{"formula": "zinc selenide", "case": "substitutional silver on the zinc site (Ag_Zn), charge -1, atom: Se with 3 Zn at 2.40 Å and 1 Ag at 2.59 Å, 2.6 Å from the defect", "xc": "PBEsol ΔSCF on r²SCAN geometries", "remark": "such values missed their lab check, which had only other elements", "ΔBE(Se 3d) vs. defect-free bulk [eV]": -0.67}